Simulation summary

Within r²SCAN, the magnesium germanium nitride(11-20) surface [P3m1, trigonal] (16.0 Å thin film) is found to have an EA of 3.81 eV.

the Ga5PAs4(11-20) surface [R3m, rhombohedral] (8.1 Å thin film) was studied in HSE06+D3(BJ), where its EA equals 3.72 eV.

Within PBE+D3(BJ), a 2D form of alpha-tin monoxide (4-layer-thick film) is found to have a ⟨d_NN⟩ of 2.245 angstrom, a distance between the outermost atomic planes of 16.71 angstrom and an average interlayer spacing of 4.788 angstrom.

Within PBEsol, Ca2Br3Cl [Pm, monoclinic] is found to have a bulk modulus K of 22 GPa.

Within PBE, a Bi-for-Ge substitution (site 1 of 2) in Ge3SiO8 [Cmmm, orthorhombic] (1 out of 6) (remark: doubtful) is found to have a total spin moment per cell of 0.250 μ_B and a highest spin moment of any atom of 0.059 μ_B.

Within PBEsol, the Si2CGe(1 0 0) surface [Pmn21, orthorhombic] (6.6 Å thin film) is found to have an ionization energy of 4.99 eV.

Within LAK, the (100) surface of HfO2 [P42/nmc] (3.6 Å film) is found to have an ionization energy of 6.45 eV.

A (100) slab of NbWO4 (~10 Å thick ({110} of the parent tetragonal lattice)) was studied in PBEsol, where its DOS near E_F (about ±0.2 eV) equals 0.452 states/eV per atom.

A neutral Se vacancy (site 5 of 6) in HfZrSnSe6 [P3m1] (36-atom cell) was studied in r2SCAN+D3(BJ) (remark: doubtful: the moment doesn't fit the electron count, so bands are partly filled on this k-mesh), where its total spin moment per cell equals 1.778 μ_B and its highest spin moment of any atom equals 0.257 μ_B.

In3Sn [Cm, monoclinic] was studied in r2SCAN+D3(BJ)+SOC, where its DOS near E_F (about ±0.2 eV) equals 0.285 states/eV per atom.

Within PBE, InGa2AlSbAs3 [Cm, monoclinic] is found to have a longitudinal acoustic velocity (polycrystalline average) of 4.424 km s⁻¹, a speed of sound (shear waves, polycrystal) of 2.571 km s⁻¹ and a Debye temperature derived from elastic moduli of 284.6 K.

YSc3Si6N8O6 [Cm, monoclinic] was studied in PBEsol (remark: doubtful: the cell and its end members may not have kept one structure), where its ΔE_mix vs. P-421m Y2Si3N4O3 and P-421m Sc2Si3N4O3 equals 0.294 meV/atom.

Within PBEsol, a (001) slab of Ag2In5 (film thickness ~7 Å, {210}-oriented with respect to the parent cubic axes, Au in place of the outermost In) (remark: doubtful) is found to have a DOS near E_F (about ±0.2 eV) of 0.353 states/eV per atom.

Within PBEsol, In5PAs4 [I-4m2] is found to have a formation energy per atom of -0.19 eV atom⁻¹.

Experimentally, SiC (phase not stated) has a mean surface energy of 2.8 J/m² (ceramic). The (10-10) surface of SiC [P63/mmc] (4.9 Å film) was studied in PBE (remark: doubtful: it includes the strain energy of another functional's geometry), where its surface energy γ equals 2.60 J/m².

Within PBE, CoNiSi4 [P4/mmm] is found to have an a-axis lattice constant of 3.805 angstrom and a c-axis length of 5.385 angstrom.

The (110) surface of SiO2 [I-4] (18.8 Å film) was studied in PBE, where its ⟨d_NN⟩ equals 1.611 angstrom, its distance between the top and bottom atomic planes of the slab equals 18.27 angstrom and its shortest interatomic distance equals 1.526 angstrom.

Within LDA, a Pb-for-Bi substitution (site 1 of 2) in Bi2Sb2SeTe5 [R3m, rhombohedral] (16.7% Pb-doped) is found to have a theoretical largest gap near E_F of 0.224 eV and a theoretical occupied-unoccupied gap of 0.000 eV.

A sheet of WMoTe4 [Pmn21] (1 layer) was studied in PBE, where its DOS near E_F (about ±0.2 eV) equals 0.190 states/eV per atom.

Within HSE06, the SiGe(0 1 0) surface [Imm2, orthorhombic] (H-capped slab of thickness 6.5 Å) is found to have a theoretical E_g (direct) of 1.813 eV.

Within LDA, TaMo2SnSe6S2 [P-6m2, hexagonal] is found to have a formation energy per atom of -0.60 eV atom⁻¹.

Within SCAN, the KYS2(11-20) surface [R-3m, rhombohedral] (8.1 Å thin film) (remark: doubtful: it includes the strain energy of another functional's geometry) is found to have a surface energy γ of 0.76 J/m².

In the lab, ZrO2 (α, monoclinic, P21/c) shows a formation enthalpy of -263.04 kcal/mol, or -3.8022 eV/atom (single crystal, 298.15 K). Within vdW-DF-cx, zirconia [P42/nmc, tetragonal] (remark: doubtful: it includes the strain energy of another functional's geometry) is found to have a formation energy per atom of -3.62 eV atom⁻¹.

Within PBE, the Sr2Bi(1 0 0) surface [I4/mmm, tetragonal] (10.1 Å thin film) (remark: doubtful: it includes the strain energy of another functional's geometry) is found to have a surface energy γ of 0.43 J/m².